formula; symmetry; system; method; remark; result
Mo2BaO4; Imma; -; HSE06; -; "theoretical smallest direct gap 2.650 eV; largest spin moment on one atom 1.904 μB"
Al5In2Sb4As3; R3m; -; LDA; -; formation energy -0.24 eV per atom
Ba4PBiO; I4mm; -; TASK; -; mean electron effective mass 0.32 electron masses
Zr2PdCu; P4/mmm; -; MACE-MPA-0 (machine-learned potential); without LO-TO splitting; highest zone-center phonon frequency 168 cm⁻¹
MoSSe; P2_1/m; -; r2SCAN+rVV10; -; density of states within about 0.2 eV of the Fermi level 0.193 states/eV per atom
PbSnGe4; Imm2; sheared by +6.75% between the [010] and [100] axes; PET-OMAD-S (machine-learned potential); without LO-TO splitting; highest zone-center phonon frequency 260 cm⁻¹
ordered ZnSi0.5Ge0.5Se3; R3; under uniaxial strain of +1.5% in the [0001] direction, other dimensions fixed; rVV10; -; lowest optical phonon at the zone centre (negative if imaginary) 58.63 cm⁻¹
Al4TaTi3; C2; -; r2SCAN; -; resistivity at 300 K 116.7 μΩ cm
InGa7Se6S2; P3m1; -1% uniaxial strain along [11-20]; MACE-MPA-0+D3(BJ) (machine-learned potential); without LO-TO splitting; highest zone-center phonon frequency 310 cm⁻¹
ZnAuYLa; F-43m; -; AM05; -; volume 23.6 Å³ per atom
InZnRh2; P4/mmm; under biaxial strain of -2% in the (110) plane; HISS; -; "density of states within about 0.2 eV of the Fermi level 0.233 states/eV per atom; mean Fermi velocity 8.566 10⁵ m/s; energy relative to the unstrained cell 14.26 meV/atom; mean in-plane stress, positive in tension -8.152 GPa"
YAgAs; P-6m2; -; r2SCAN; -; volume 21.5 Å³ per atom